amorphous In-Ga oxide (In:Ga = 2:1), O atom (bonded to 2 In and 1 Ga; 3.88 Å from the defect) at an O vacancy (charge 0; the missing O was bonded to 4 In; nearest metals In at 1.8 Å, In at 1.9 Å, In at 2.4 Å, In at 2.5 Å and Ga at 3.5 Å) by HSE06 on r2SCAN geometries (remark: such values missed their lab check; a learned potential made the glass; the sign means little, as η is near 1) => nuclear quadrupole coupling constant C_Q of ¹⁷O 4.42 MHz
reaction IrCp(CO)2* → Ir(CO)2* + (Cp)* on Ir(211) precovered with 1.6 (Cp) per nm², periodic surface cell of 1.82 square nanometres by r2SCAN+rVV10//rev-vdW-DF2 (remark: the same calculation in rev-vdW-DF2 missed its lab check on clean surfaces' barriers; no saddle, and the path may rise further) => energy barrier of the proposed pathway from the adsorbed reactant 0.11 eV, maximum energy along the proposed reaction path, relative to the gas-phase reactant -5.05 eV
gaseous W(C2H4)(CO)4, name: tetracarbonyl(ethylene)tungsten by G0W0@ωB97X-D3(BJ)//ωB97X-D3(BJ) (remark: not checked against measurements) => electron binding energy of occupied level 13, numbered downward from the highest with degenerate levels taken together 16.3 eV, electron binding energy of occupied level 14, numbered downward from the highest with degenerate levels taken together 16.6 eV, electron binding energy of occupied level 15, numbered downward from the highest with degenerate levels taken together 18.3 eV, electron binding energy of occupied level 16, numbered downward from the highest with degenerate levels taken together 18.7 eV, electron binding energy of occupied level 17, numbered downward from the highest with degenerate levels taken together 19.1 eV, electron binding energy of occupied level 18, numbered downward from the highest with degenerate levels taken together 20.1 eV
aqueous-phase Si–O bond breaking by HF in the Si(OH)3-OC(O)CH3 cluster modelling deposited SiO2, explicit solvation by 3 further H2O, 1 mol dm⁻³ etchant, by an associative mechanism by B3LYP-D4/C-PCM (remark: this method missed its lab check) => Gibbs free energy at 25 °C of the upper point relative to the lower point (points taken from the ωB97M-V barrier) 41.1 kJ/mol
Si0.5Ge0.5(100) with OH and H coadsorbed at the Si and Ge sites, respectively, of every dimer, on alternate sides of the row, C atom (in C5H2F6O2; bonded to H and 2 C) of reacted hexafluoroacetylacetone (enol) (inserted into a surface Ge-Si bond), at a coverage of 0.82/nm² by r2SCAN on r2SCAN+rVV10 geometries (remark: one random arrangement of the alloy; other products may be lower) => ground-state q_Bader(C) 0.19 e, q_Bader(C) with the core hole (hole charge included) -1.21 e, screening electrons gained by the adsorbate with the core hole (Bader count, which overstates charge transfer) 0.23
initially pristine α-Al2O3(1-102) after substitution of 2 Cl for each of 0.8 O atoms per nm², reaction O(surface) + 2 HCl(g) → 2 Cl(surface) + H2O(g), in-plane supercell area: 1.22 nm2 by HSE06//r2SCAN+rVV10 (remark: not checked against measurements) => mean ΔE_rxn from zero up to this coverage -0.90 eV
hydroxyl-covered monoclinic HfO2(001) with a bridging OH density of 7.6 × 10¹⁴ cm⁻², surface O atom (bonded to H, O and Hf; accepting an H bond from O; 0.8 Å above the adsorbate-free surface's top heavy atom) beside reacted XeF2 (split into Xe (with no bond to the surface) and 2 × F (on Hf)), at a coverage of 0.95/nm² by r2SCAN+rVV10 (remark: other products may be lower) => interatomic distance between bonded O and H atoms 0.98 Å, length of the O–O bond 1.47 Å, interatomic distance between bonded O and Hf atoms 2.34 Å, accepted H-bond length (H···acceptor, O donor) 2.04 Å
hydroxylated hexagonal La2O3(0001), with 10.0 OH per nm², reaction O-H* + O-La(iPrCp)2* → (O)2La(iPrCp)* + iPrCpH (later ligand exchange; following O-H* + La(iPrCp)3 → O-La(iPrCp)2* + iPrCpH; the grafted La is bonded to one O and two OH of the surface), 1.20 nm² cell by transition-state theory on r2SCAN+rVV10 (remark: this method missed its lab check on barriers; the products lie above the transition state) => log10 of the rate constant in s⁻¹ at 100 °C 1.6, log10 of the rate constant in s⁻¹ at 200 °C 3.9, log10 of the rate constant in s⁻¹ at 300 °C 5.5, log10 of the rate constant in s⁻¹ at 400 °C 6.5